[r2SCAN ΔSCF on r2SCAN+rVV10 geometries] hydroxylated wurtzite ZnO(0001), with 5.6 bridging OH per nm², Br atom (in Br3Sn; bonded to Sn) of the adsorbed product of the step O-H* + SnBr4 → O-SnBr3* + HBr, coverage 0.92 per nm² (remark: not checked against measurements; the slab has an unscreened polarization field; the product may have lower forms): initial-state part of the Br 3d5/2 shift (relative to Br bonded to Sn in gaseous SnBr4) = -2.31 eV